Simulation summary

Crystal & Symmetry & System & Functional & Remark & Activation energy of diffusion at a fixed vacancy concentration [eV] \\
\hline
IrAl & Pm-3m & Ta migration by the vacancy mechanism, on Ir's site, paired with a vacancy of Ir & PBEsol on r²SCAN geometries & the same calculation in r2SCAN missed its lab check; an upper bound & 4.67 \\